Simulation summary

1. AgPS2 (space group R-3): PBEsol electron effective mass m* 1.71 m₀
2. AlSc4N5 (space group No. 166), (0001) in-plane biaxial strain of -2.4%: PBEsol lattice parameter along the a axis 3.034 Å, c-axis length 38.28 Å, theoretical density 4.520 g/cm³, nearest-neighbor distance averaged over all atoms 2.157 Å, distance from scandium to the closest atom in its first coordination shell 2.188 Å, largest Sc–ligand distance in the first coordination shell 2.190 Å
3. Nb2TaCN2 (space group No. 8): r²SCAN V/N 11.2 Å^3/atom
4. VTa2C3 (space group No. 71): revPBE density of states within about 0.2 eV of the Fermi energy 0.424 states/eV per atom
5. SiGe (space group Pmma): PBEsol V/N 21.3 Å^3/atom
6. MoVTi2Si4 (space group No. 25): PBE (remark: doubtful) lattice parameter along the a axis 3.012 Å, b 8.058 Å, c-axis length 4.763 Å
7. SnSiO4 (space group No. 3), (100) in-plane biaxial strain of -1.6%: rigid-ion Morse (force field) E_strain 1.197 meV per atom, mean in-plane stress σ∥ (positive = tensile) -0.794 GPa
8. ZrHfO4 (space group No. 119): PBEsol V/N 14.0 Å^3/atom
9. MgZnCl4 (space group C2/m), +1.6% biaxial strain in the (100) plane: PBE+D3(BJ) electron effective mass m* 0.47 m₀
10. Zr2AlC MAX phase (space group P63/mmc), +1% uniaxial strain along [0001]: r²SCAN average strain perpendicular to the loading direction -0.184 %
11. Si4GeC3 (space group No. 215), uniaxially strained by +1% along [111]: PBE (remark: doubtful) density of states within about 0.2 eV of the Fermi energy 0.107 states/eV per atom
12. monoclinic Ag2CO3: rSCAN (remark: doubtful) mh* (harmonic average over directions) 1.146 m₀
13. CsCl-type NiSi: PBE density of states within about 0.2 eV of the Fermi energy 0.280 states/eV per atom, mean Fermi velocity ⟨vF⟩ 7.007 10⁵ m/s
14. Hf2SeSF4 (space group P4/mmm): HSE06@PBE calculated bandgap energy 2.19 eV
15. VTi3Si8 (space group No. 21), (001) in-plane biaxial strain of -1%: PBEsol V/N 13.2 Å^3/atom
16. BeNaAs (space group No. 194): SevenNet-l3i5 (machine-learned potential) formation energy from the elements -0.41 eV atom⁻¹